Computed values

formula, symmetry, method, result, observed
BaCr2F7, C2, r2SCAN, volume per atom 13 A^3/atom, -
LuW4N, I4/mmm, r2SCAN, E_form -0.6 eV per atom, -
orthorhombic Zn2TaN3, Cmc21, PBE, E_form -0.5 eV per atom, -
monoclinic U2BN, P21/m, r2SCAN, E_form -0.8 eV per atom, -
rhombohedral Cd2AuScTe4, R-3m, HSE06, computed electronic band gap 1.6 eV, -
skutterudite rhodium triantimonide, -, r2SCAN, D_calc 7.70 g/cm³; energy above the lowest-energy combination of other phases -65 meV per atom; cohesive energy E_c 3.71 eV per atom, "density 7.9 g/cm³ (skutterudite, 298 K, X-ray density)"
orthorhombic SrEuPt2, Cmcm, r2SCAN, E_form -0.9 eV per atom, -
tetragonal cobalt chromate, I41md, r2SCAN, magnetic moment per atom 0.2 μB/atom, -
AcB2Cl, Immm, r2SCAN+rVV10, E_form -1.3 eV per atom, -
trigonal ZnMnS2, P3m1, r2SCAN, maximum local magnetic moment 4.11 Bohr magnetons; saturation magnetization 0.00 T; min(E_non-FM) − E_FM -130 meV per magnetic atom, -
orthorhombic BaAlH5, Pna21, r2SCAN, magnetic moment per atom 0.0 μB/atom, -
rhombohedral Ca4PtO6, R-3c, r2SCAN+rVV10, E_form -2.6 eV per atom, -